ωB97M-V/C-PCM//B3LYP-D4 gives the aqueous Ge(OH)-OGeOH + HF + H3O⁺ reaction (Ge–O cleavage, GeO cluster model) (3 extra explicit H2O, [preassociated etchant] = 1 M, associative mechanism) (remark: this method missed its lab check) a Gibbs energy change from the separated reactants to the first intermediate (adduct) at 25 °C of -25.6 kJ mol⁻¹, a Gibbs energy of the second transition state relative to the separated reactants (Ge-F forms, Ge-O breaks and H transfer, 25 °C) of -1.5 kJ/mol, a Gibbs energy ΔG of the 2nd intermediate (addition complex) relative to the infinitely separated reactants at 25 °C of -37.3 kJ mol⁻¹, a Gibbs free energy of the third intermediate (adduct) relative to the separated reactants at 25 °C of -49.2 kJ mol⁻¹, a Gibbs energy of the fourth transition state relative to the separated reactants (Ge-O forms and Ge-O breaks, 25 °C) of -32.9 kJ/mol and a relative Gibbs energy of the post-reaction complex (25 °C, separated reactants as zero) of -43.8 kJ mol⁻¹.

ωB97M-V/SMD//B3LYP-D4 predicts that the wet-etch step in which H3PO4 in water breaks the Si-O bond of the SiO2 cluster model Si(OH)F2-OSiH3 (3 extra explicit H2O, [etchant] = 1 M, associative pathway) (remark: this method missed its lab check) has a Gibbs energy change from the separated reactants to the first intermediate (adduct) at 25 °C of 20.6 kJ mol⁻¹ and a relative Gibbs energy of the post-reaction complex (25 °C, separated reactants as zero) of 28.4 kJ mol⁻¹.

LC-ωPBE-D3(BJ)/SMD//B3LYP-D4 gives the wet-etch step in which HBr in water breaks the In-P bond of the InP cluster model In(OH)2(H2O)-PH2 (1 M pre-complexed etchant, +3 explicit H2O, new metal-ligand bond forms first) (remark: this method missed its lab check; includes the metal's uptake of water; the metal may hold too few waters) a Gibbs energy change at 25 °C from the separated reactants to the first intermediate (bond uncleaved, metal bearing a new group other than water) of -71.9 kJ mol⁻¹, a free energy at 25 °C of the second activated complex (3 hydrogen transfers) relative to the sum of the individual reactant free energies of 6.4 kJ mol⁻¹ and a ΔG of the second intermediate vs. separated reactants (bond intact, new ligand other than H2O on the metal, 25 °C) of -42.2 kJ mol⁻¹.

PBE0-D3(BJ)/SMD//B3LYP-D4 predicts that the breaking of the silicon–silicon bond in SiF3-Si(SiH3)(GeH3)2 (a molecular model of SiGe) by the OH⁻ ion in water (3 extra explicit H2O, [etchant] = 1 M, associative pathway) (remark: this method missed its lab check) has a Gibbs energy change from the separated reactants to the first intermediate (adduct) at 25 °C of -64.0 kJ mol⁻¹, a relative Gibbs energy of TS2 (Si-Si cleavage, 25 °C, separated reactants = 0) of -21.1 kJ mol⁻¹, a ΔG of the second intermediate vs. separated reactants (bond broken, new group bound to the center, 25 °C) of -34.8 kJ mol⁻¹, a ΔG(INT3) vs. separated reactants (bond broken, new group on the center, 25 °C) of -27.3 kJ mol⁻¹, a ΔG‡ of TS4 (H transfer) measured from the separated reactants at 25 °C of -24.9 kJ mol⁻¹ and a relative Gibbs energy of the post-reaction complex (25 °C, separated reactants as zero) of -136.3 kJ mol⁻¹.

ωB97M-V/SMD//B3LYP-D4 gives the wet-etch step in which H3PO4 in water breaks the Si-O bond of the SiO2 cluster model SiF3-OSi(OSiH3)3 (3 extra explicit H2O, [etchant] = 1 M, associative pathway) (remark: this method missed its lab check) a Gibbs energy change from the separated reactants to the first intermediate (adduct) at 25 °C of 6.0 kJ mol⁻¹.

ωB97M-V/SMD//B3LYP-D4 predicts that Si-H oxidation in Si(SiH3)(SnH3)(OH)-H (SiGeSn model cluster) by CH3COOOH(aq) (extra explicit H2O: 3, etchant: 1 mol/L, reaction type: multistep oxidation) (remark: this method missed its lab check) has a Gibbs energy change from the separated reactants to the first intermediate (adduct) at 25 °C of 63.3 kJ mol⁻¹, a free energy at 25 °C of the second activated complex (2 hydrogen transfers) relative to the sum of the individual reactant free energies of 72.7 kJ mol⁻¹, a Gibbs energy ΔG of the 2nd intermediate (addition complex) relative to the infinitely separated reactants at 25 °C of 26.9 kJ mol⁻¹ and a Gibbs energy of the third transition state relative to the separated reactants (H-O forms, Si-H breaks, O-O breaks and 3 H transfers, 25 °C) of 99.8 kJ/mol.

LC-ωPBE-D3(BJ)/SMD//B3LYP-D4 predicts that the cleavage of the Si–N bond of the silicon nitride cluster model Si(NH2)F2-N(SiH3)2 by H3PO4 in aqueous solution (3 extra explicit H2O, [etchant] = 1 M, associative pathway) (remark: this method missed its lab check) has a Gibbs energy change from the separated reactants to the first intermediate (adduct) at 25 °C of 20.8 kJ mol⁻¹.

ωB97M-V/C-PCM//B3LYP-D4 gives the wet-etch step in which HF in water breaks the Si-Ge bond of the SiGe cluster model SiH(GeH3)F-GeH3 (3 extra explicit H2O, [etchant] = 1 M, associative pathway) (remark: this method missed its lab check) a Gibbs energy change from the separated reactants to the first intermediate (adduct) at 25 °C of 46.5 kJ mol⁻¹.

ωB97M-V/C-PCM//B3LYP-D4 gives Si-Si bond cleavage in SiF3-SiH2SiH3 (a cluster model of silicon) by F⁻ in aqueous solution (3 extra explicit H2O, [etchant] = 1 M, associative pathway) (remark: this method missed its lab check) a Gibbs energy change from the separated reactants to the first intermediate (adduct) at 25 °C of -27.8 kJ mol⁻¹, a free energy of the second transition state (formation of the Si–O bond) relative to the isolated reactants at 25 °C of -14.0 kJ mol⁻¹, a Gibbs energy ΔG of the 2nd intermediate (addition complex) relative to the infinitely separated reactants at 25 °C of -16.1 kJ mol⁻¹, a ΔG of the third saddle point relative to separated reactants, breaking of the Si-Si bond, 25 °C of 35.9 kJ mol⁻¹, a ΔG(INT3) vs. separated reactants (bond broken, new group on the center, 25 °C) of 13.9 kJ mol⁻¹ and a Gibbs free energy of the fourth transition state (2 H transfers) relative to the separated reactants at 25 °C of 16.1 kJ mol⁻¹.

ωB97M-V/C-PCM//B3LYP-D4 gives the aqueous cleavage of the Si-O bond of Si(OH)3-OH by HF2⁻ with NH4⁺ (3 extra explicit H2O, [preassociated etchant] = 1 M, associative mechanism) (remark: this method missed its lab check) a Gibbs energy change from the separated reactants to the first intermediate (adduct) at 25 °C of 29.7 kJ mol⁻¹.

LC-ωPBE-D3(BJ)/SMD//B3LYP-D4 predicts that the aqueous cleavage of the Si-Ge bond of SiF3-Ge(GeH3)3 (a cluster model of SiGe) by OH⁻ (3 further explicit waters, etchant at 1 mol/L, associative path) (remark: this method missed its lab check) has a Gibbs energy change from the separated reactants to the first intermediate (adduct) at 25 °C of -63.3 kJ mol⁻¹, a Gibbs energy at 25 °C of the second transition state, where the silicon–germanium bond breaks, referenced to infinitely separated reactants of -16.6 kJ mol⁻¹, a ΔG of the second intermediate vs. separated reactants (bond broken, new group bound to the center, 25 °C) of -19.0 kJ mol⁻¹, a ΔG(isolated reactants → TS3) at 25 °C with the Si-O bond forming in TS3 of -13.7 kJ mol⁻¹, a ΔG(INT3) vs. separated reactants (bond broken, new group on the center, 25 °C) of -33.2 kJ mol⁻¹ and a ΔG‡ of TS4 (H transfer) measured from the separated reactants at 25 °C of -23.2 kJ mol⁻¹.

r2SCAN-D4/SMD//B3LYP-D4 gives aqueous Si-Ge scission with OH⁻ as the etching species (SiF3-Ge(SiH3)3 cluster for SiGe) (3 extra explicit H2O, [etchant] = 1 M, associative pathway) (remark: this method missed its lab check) a Gibbs energy change from the separated reactants to the first intermediate (adduct) at 25 °C of -73.8 kJ mol⁻¹, a Gibbs energy at 25 °C of the second transition state, where the silicon–germanium bond breaks, referenced to infinitely separated reactants of -51.8 kJ mol⁻¹, a ΔG of the second intermediate vs. separated reactants (bond broken, new group bound to the center, 25 °C) of -70.7 kJ mol⁻¹, a ΔG(isolated reactants → TS3) at 25 °C with the Si-O bond forming in TS3 of -59.2 kJ mol⁻¹, a ΔG(INT3) vs. separated reactants (bond broken, new group on the center, 25 °C) of -70.8 kJ mol⁻¹ and a fourth-intermediate Gibbs energy measured from the separated reactants, with the bond broken and a new group on the center, 25 °C of -70.2 kJ mol⁻¹.

ωB97M-V/C-PCM//B3LYP-D4 predicts that the aqueous-phase reaction SiF3-Si(SiH3)2GeH3 + F⁻ (Si–Si cleavage, SiGe cluster model) (3 extra explicit H2O, [etchant] = 1 M, associative pathway) (remark: this method missed its lab check) has a Gibbs energy change from the separated reactants to the first intermediate (adduct) at 25 °C of -26.7 kJ mol⁻¹, a free energy of the second transition state (formation of the Si–O bond) relative to the isolated reactants at 25 °C of -12.8 kJ mol⁻¹, a Gibbs energy ΔG of the 2nd intermediate (addition complex) relative to the infinitely separated reactants at 25 °C of -17.3 kJ mol⁻¹, a ΔG(INT3) vs. separated reactants (bond broken, new group on the center, 25 °C) of -5.4 kJ mol⁻¹ and a relative Gibbs energy of the post-reaction complex (25 °C, separated reactants as zero) of -121.0 kJ mol⁻¹.

ωB97M-V/SMD//B3LYP-D4 predicts that the aqueous cleavage of the Si-Si bond of SiF3-SiH2CH3 (a cluster model of carbon-doped silicon) by F⁻ (3 extra explicit H2O, [etchant] = 1 M, associative pathway) (remark: this method missed its lab check) has a Gibbs energy change from the separated reactants to the first intermediate (adduct) at 25 °C of -17.1 kJ mol⁻¹, a free energy of the second transition state (formation of the Si–O bond) relative to the isolated reactants at 25 °C of 5.8 kJ mol⁻¹, a Gibbs energy ΔG of the 2nd intermediate (addition complex) relative to the infinitely separated reactants at 25 °C of 2.9 kJ mol⁻¹, a Gibbs energy of the third transition state relative to the separated reactants (Si-Si breaks and H transfer, 25 °C) of 82.7 kJ/mol and a relative Gibbs energy of the post-reaction complex (25 °C, separated reactants as zero) of -135.4 kJ mol⁻¹.

ωB97M-V/C-PCM//B3LYP-D4 gives silicon–oxygen bond rupture in a cluster model of P2O5–SiO2 glass, SiF3-OPO(OH)2, through acid hydrolysis with the H3O⁺ ion in aqueous media (3 extra explicit H2O, [etchant] = 1 M, associative pathway) (remark: this method missed its lab check; probably too high, as the hydronium must stay beside the bond) a Gibbs energy change from the separated reactants to the first intermediate (adduct) at 25 °C of 12.4 kJ mol⁻¹.

r2SCAN-D4/SMD//B3LYP-D4 gives the aqueous oxidation of the Cd-Se bond of Cd(OH)(H2O)2-SeH (a cluster model of CdSe) by Br2 (3 further explicit waters, etchant at 1 mol/L, multistep oxidation) (remark: this method missed its lab check; a structure keeps a stray imaginary mode; includes the metal's uptake of water; the metal may hold too few waters) a ΔG_INT1 vs. separate reactants (bond unbroken, no new ligand other than H2O on the metal, 25 °C) of -75.6 kJ mol⁻¹.